ReAlSi (P4/nmm, tetragonal); GW (G0W0 from r²SCAN); calculated Eg: 0.42 eV
RbHS (Cmcm, orthorhombic), -2% (001) biaxial strain; HSE06 hybrid DFT; calculated Eg: 4.19 eV
Hf5Cr (Cmmm, orthorhombic), keeping the Ti5Cr lattice; HSE06 hybrid DFT; calculated Eg: 0.00 eV
Au5Cu (Pmmm, orthorhombic); HSE06 hybrid DFT; calculated Eg: 0.00 eV
Y2Sc4In2PN (I4/mmm, tetragonal); HISS; calculated Eg: 0.00 eV
Pb7Se4Te3 (R3m); SCAN+rVV10; calculated Eg: 0.66 eV
Pd5Cu (P4/mmm, tetragonal); HISS; calculated Eg: 0.00 eV
ordered Hg0.75Zn0.25S0.5Te0.5 (Pmm2, orthorhombic), keeping the Cd3ZnS2Te2 lattice; HSE06 hybrid DFT; calculated Eg: 0.27 eV
Mn4Ni4BiSb3 (P-43m, cubic); HSE06 hybrid DFT; calculated Eg: 0.00 eV
AlAu (Cm, monoclinic); HSE06 hybrid DFT; calculated Eg: 0.00 eV; vs lab value: AlAu (phase not stated): band gap 0 eV (metallic, no gap)
TiTaC (P2_1/m, monoclinic); HSE06 hybrid DFT; calculated Eg: 0.00 eV
Y2NiCu (Amm2, orthorhombic), keeping the La2NiCu lattice; r2SCAN meta-GGA; calculated Eg: 0.00 eV
Lu3ScTi2Co6 (Cm, monoclinic); r2SCAN meta-GGA (remark: doubtful); calculated Eg: 0.00 eV
Si7C (Pmm2, orthorhombic), -0.8% [100] uniaxial strain; HSE03; calculated Eg: 0.00 eV
Sc2Zr2Ag (I4/mmm); DFT (PBEsol); calculated Eg: 0.00 eV
TiW3CN3 (Pmm2, orthorhombic); r²SCAN-L; calculated Eg: 0.00 eV